| Crystal | Symmetry | Case | Functional | K0 [GPa] | lab value |
|---|---|---|---|---|---|
| cubic barium titanate | - | 4 GPa, initial space group Pm-3m | r²SCAN | 199 | BaTiO3 (cubic perovskite, Pm-3m) at ambient pressure: bulk modulus = 200 GPa |
| Li2BiNbO6 | R-3 | - | SevenNet-0 (machine-learned potential) | 93 | - |
| sodium bromide | P6₃/mmc, #194 | initial symmetry P6̄2m | AM05 | 18 | NaBr (Fm-3m): bulk modulus = 19.9 GPa (298 K) |
| Mg₄SnGe | P4/mmm, #123 | - | r²SCAN | 51 | - |